* Ga on the Sn site with a neighbouring S vacancy in a free-standing 1T-SnS$_2$ monolayer: rev-vdW-DF2 favored charge state with the Fermi energy at the gap centre 1 e